Computed values

AuRh₃La₄ in Pmm2 was studied in DFT (r2SCAN), where its ħω_p (intraband, unscreened) equals 3.77 eV, its smallest eigenvalue of the unscreened plasma frequency tensor equals 3.32 eV, its lowest plasmon excitation energy equals 11.03 eV, its total solar absorptance of an opaque surface equals 43 %, its daylight transmission at 10 nm thickness equals 21 % and its bandwidth of hyperbolic dispersion equals 0.00 eV. Within r2SCAN+rVV10, NaMn(SCN)₃·3H₂O in P3̄ is found to have a ⟨q_Bader⟩(S) of 0.17 e. Within DFT (r2SCAN), ZnPdCoHf in F4̄3m is found to have a calculated E_gap with SO coupling of 0.00 eV. Within DFT (r2SCAN), Mg3WIr4 in P4/mmm is found to have a lightness (L*) of 77, a CIELAB a* of -1, a b* (CIELAB color) of -3 and a CIELAB chroma C* of 3.